## pristine (110) face of RuO₂, ordered monolayer of the sulfonic acid C8H18O3S (R-SO3H → RSO3* + H*, R = octyl, H* on a surface anion), molecules packed at 3.4 per nm², 2 to a cell
rev-vdW-DF2 results
remark: not checked against measurements; r2SCAN+rVV10's magnetism here may be an artefact; without spin, though the layer may be magnetic
monolayer formation energy per molecule from the uncoated substrate and the vapor (negative values favorable): -3.09 eV
grafting energy per unit area from the vapour onto the ungrafted surface (negative = favourable): -10.5 eV/nm²

## amorphous Ga-Zn-O with Ga:Zn = 1:1, O atom (bonded to 2 Ga and 1 Zn; 3.47 Å from the defect) at interstitial H (charge -1; as H on metal; nearest metals Zn at 1.7 Å, Zn at 1.7 Å, Ga at 3.1 Å, Ga at 3.2 Å and Ga at 3.4 Å)
LAK on r²SCAN geometries results
remark: such values missed their lab check; a learned potential made the glass; usually not the lowest form at this charge
¹⁷O quadrupolar coupling constant C_Q: 3.86 MHz